Computed values

At the DFT (PBEsol) level, the hafnium titanium carbide HfTiC (R3m, no. 160) shows a bulk resistivity at room temperature of 26 μΩ-cm.
According to DFT (PBEsol), AlBP2 (P-4m2, no. 115) has a formation enthalpy of -0.2 eV per atom.
According to LDA+U, wurtzite ZnO (-1% [0001] uniaxial strain) has a total energy per atom referenced to zero strain of 0.604 meV atom⁻¹.
According to DFT (PBEsol), TiPt2 (Cmmm) has a lowest optical phonon frequency at Γ (imaginary shown as negative) of 78.62 cm^-1.